Computed values

r2SCAN meta-GGA run on ScIrSn (P-62m) finished: photon-energy span of the optically clear window above the lowest-lying plasmon mode = 0.00 eV, spectral width of the hyperbolic region = 0.23 eV, metric chroma (C*) = 1, CIELAB L* = 74, CIELAB red–green component = -1, CIELAB yellow-blue coordinate b* = -1
r2SCAN+rVV10 run on LuCI (C2/m) finished: photon-energy span of the optically clear window above the lowest-lying plasmon mode = 0.68 eV, spectral width of the hyperbolic region = 1.87 eV, metric chroma (C*) = 21, CIELAB L* = 55, CIELAB red–green component = 16, CIELAB yellow-blue coordinate b* = 13
r2SCAN+rVV10 run on W2O2BrCl3 (Cm) finished: photon-energy span of the optically clear window above the lowest-lying plasmon mode = 0.60 eV, spectral width of the hyperbolic region = 2.23 eV, metric chroma (C*) = 32, CIELAB L* = 66, CIELAB red–green component = -7, CIELAB yellow-blue coordinate b* = 32
r2SCAN meta-GGA run on ThAl2C2 (P-3m1) finished: photon-energy span of the optically clear window above the lowest-lying plasmon mode = 0.00 eV, spectral width of the hyperbolic region = 0.76 eV, metric chroma (C*) = 6, CIELAB L* = 69, CIELAB red–green component = -6, CIELAB yellow-blue coordinate b* = -3
r2SCAN meta-GGA run on Li4Mg2Pt3Ge3 (P3m1) finished: photon-energy span of the optically clear window above the lowest-lying plasmon mode = 0.00 eV, spectral width of the hyperbolic region = 0.00 eV, metric chroma (C*) = 53, CIELAB L* = 77, CIELAB red–green component = 20, CIELAB yellow-blue coordinate b* = 49
r2SCAN meta-GGA run on Pt3Ga2Al3Si (I-4m2) finished: photon-energy span of the optically clear window above the lowest-lying plasmon mode = 0.00 eV, spectral width of the hyperbolic region = 0.00 eV, metric chroma (C*) = 45, CIELAB L* = 91, CIELAB red–green component = -9, CIELAB yellow-blue coordinate b* = 44
r2SCAN+rVV10 run on Ca2HgN (P-3m1) finished: photon-energy span of the optically clear window above the lowest-lying plasmon mode = 0.00 eV, spectral width of the hyperbolic region = 0.97 eV, metric chroma (C*) = 21, CIELAB L* = 68, CIELAB red–green component = 6, CIELAB yellow-blue coordinate b* = 20
r2SCAN meta-GGA run on CuSeS (P213) finished: photon-energy span of the optically clear window above the lowest-lying plasmon mode = 0.00 eV, spectral width of the hyperbolic region = 0.00 eV, minimum plasma frequency over polarization directions = 3.96 eV, plasmonic FOM (−Re ε/Im ε) at 633 nm = 0.00